Calculated properties

According to DFT (LDA), a 2D sheet of 1T-PtSSe (3 ML) (remark: doubtful) has a WF of 5.82 eV.

At the DFT (PBEsol) level, a Sb_Se center (site 1 of 3) in aluminum selenide (space group Cc) (with 5.56% antimony) shows a unit cell dimension a of 11.75 angstrom, a b-axis lattice constant of 6.739 angstrom, a lattice parameter c of 7.252 angstrom, an average nearest-neighbor distance at the 2-coordinate dopant site of 2.588 angstrom and a relative variation of the volume per atom of 0.940 %.

At the PET-OMat-S+D3(BJ) (machine-learned potential) level, Cd2AsBr (space group R3m) shows an enthalpy of formation of -0.33 eV/atom.

At the DFT (r2SCAN) level, the (112̄0) facet of Pt₂CdSn intermetallic (space group P6̄m2) (8.3 Å thick film) shows a WF of 4.58 eV.

According to DFT (r2SCAN), the (100) facet of HfWO₄ (hafnium tungsten oxide) (space group Pmn2₁) (7.6 Å thick film) has a D(E) averaged from about 0.2 eV below to about 0.2 eV above E_F of 0.252 states/eV per atom.

According to DFT (r2SCAN), Ag substituting for Zn (site 4 of 6) in MgZn3O4 (space group P3m1) (16.7% Ag) has a net spin magnetization integrated over the cell of 1 μ_B and a max. atomic spin moment m_s of 0.521 μ_B.

At the DFT (PBEsol) level, F2 H2 K2 Mg1 (space group I4/mmm) (remark: doubtful) shows a m_h* (harmonic average over directions) of 2.453 m₀.

At the MACE-MPA-0 (machine-learned potential) level, C substituting for N in rock-salt ZrN (space group Fm-3m) (1 in 16) shows a substitutional energy of 1.22 eV.

According to DFT (PBE), NaLaZr₂O₆ (sodium lanthanum zirconium oxide) (space group I4̄2m) has an enthalpy of formation of -3.19 eV/atom.

In the lab, TiN (Fm-3m) shows a work function of 3.74 eV. At the DFT (PBE) level, the (001) surface of rock-salt TiN (space group Fm-3m) (4.2 Å film) shows a WF of 2.59 eV.

According to DFT (PBEsol), the (010) surface of TiVSi4 (space group Amm2) (3.5 Å film) has a WF of 4.57 eV.

According to DFT (r2SCAN), the (110) facet of ScAlN₂ (scandium aluminum nitride) (space group P4/mmm) (8.6 Å thick film) has a CBM depth below vacuum of 1.91 eV.

According to DFT (PBE), Au (space group Fm-3m) has a D(E) averaged from about 0.2 eV below to about 0.2 eV above E_F of 0.284 states/eV per atom and a Fermi velocity averaged over the Fermi surface of 13.44 10⁵ m/s.

Experiment gives Pd (fcc (A1), Fm-3m) a work function of 4.99 eV. According to DFT (PBE), the (10-10) surface of dhcp Pd (space group P63/mmc) (9.5 Å film) has a WF of 5.18 eV.

As measured, CdTe (zinc blende, F-43m) has an electron affinity of 4.28 eV (300 K). At the revPBE+D3 level, the (110) facet of cadmium telluride (13.6 Å thick film) shows a CBM depth below vacuum of 3.64 eV.

According to PET-OMat-S (machine-learned potential), a Sn_Al center in Al3 As3 In3 P2 Sb1 (space group P31m) (substitution level 1/9) has a substitutional energy of 1.05 eV.

According to rev-vdW-DF2, Nb substituting for Hf in HfZrSe4 (space group P-3m1) (under +1.5% of biaxial strain in the (0001) plane, 1 in 4) has a net spin magnetization integrated over the cell of 0.998 μ_B and a max. atomic spin moment m_s of 0.563 μ_B.

According to mBJ, In substituting for Sn in SnGeSe4 (space group I-4) (under +1.5% of biaxial strain in the (001) plane, 1 in 5) has a theoretical maximum bandgap in the neighbourhood of the Fermi energy of 2.019 eV and a theoretical HOMO-LUMO gap of 0.000 eV.

At the PBE+D3 level, a neutral Li interstitial in GeSi5N8 (space group I-4) (28-atom cell, from the pure elements) (remark: doubtful: it includes the strain energy of another functional's geometry) shows a formation energy of 3.69 eV.

Experiment gives KFeF3 (perovskite, Pm-3m) an ordered moment of 4.4 μB (for Fe, neutron diffraction). At the DFT (r2SCAN) level, KFeF3 (space group I4/mcm) (remark: doubtful: the run may have ended in a false, metastable or unconverged electronic or spin state) shows a max. atomic spin moment m_s of 3.721 μ_B.

At the HSE06@PBE level, a 2D sheet of S5 Se1 Sn3 (space group Cm) (2 ML) (remark: doubtful) shows a CBM depth below vacuum of 4.92 eV.

At the DFT (PBEsol) level, F substituting for O (next to 1 Nb and 2 V) in VNbO4 (space group Imm2) (25% F) (remark: doubtful: the average over energy may be far from the value at the Fermi level itself, and can even change the other way) shows a D(E) averaged from about 0.4 eV below to about 0.4 eV above E_F of 0.289 states/eV per atom and a spin polarisation of the electronic states near the Fermi level of 33.94 %.

According to DFT (PBEsol), a (10-10) film of InN (about 12 Å thick, with Ga for the outermost In) has a theoretical band gap of 0.35 eV.

According to DFT (r2SCAN), Sc4InAl2GaN8 (space group P2/m) has an enthalpy of formation of -1.34 eV/atom.

According to LDA+U, the (112̄0) facet of Mn1 O1 Te1 Zn1 (space group P3m1) (7.8 Å thick film) has an ionization energy of 5.34 eV.

According to PBE+rVV10L, Pd4S (space group P-421c) has a D(E) averaged from about 0.2 eV below to about 0.2 eV above E_F of 0.515 states/eV per atom.

According to PET-OMat-S (machine-learned potential), PtNi3Al4 (space group Cmmm) has an enthalpy of formation of -0.72 eV/atom.

At the DFT (PBE) level, ZrTi₃Si₄ (zirconium titanium silicide) (space group Pm) shows a unit cell dimension a of 5.099 angstrom, a b-axis lattice constant of 3.687 angstrom and a lattice parameter c of 6.673 angstrom.

At the DFT (PBEsol) level, Cd₂ZrTiO₆ (cadmium zirconium titanium oxide) (space group R3) shows a relative permittivity ε_r (electronic contribution, averaged over directions) of 5.689, an orientationally averaged refractive index in the long-wavelength limit of 2.385 and a birefringence (n_e − n_o) of -0.078.

At the PET-OMat-S (machine-learned potential) level, a neutral V_W center in 2H-tungsten diselenide (space group P6₃/mmc) ((0001) biaxial strain ε = +0.5%, 24-atom cell, W-rich limit) (remark: doubtful: it includes the strain energy of another functional's geometry) shows a formation energy of 4.18 eV.

At the DFT (PBE) level, the (100) surface of MoCoNiSi6 (space group I4mm) (5.5 Å film) (remark: doubtful: the cell's symmetry or starting geometry may have kept it from a lower structure) shows a surface energy σ of 1.46 J/m2.

In experiments on undoped SrCu2O2 (phase not stated), the band gap is 3.3 eV (direct). According to LAK, Lu substituting for Sr in SrCu2O2 (space group Fddd) (1 in 6) has a theoretical maximum bandgap in the neighbourhood of the Fermi energy of 1.875 eV and a theoretical HOMO-LUMO gap of 0.000 eV.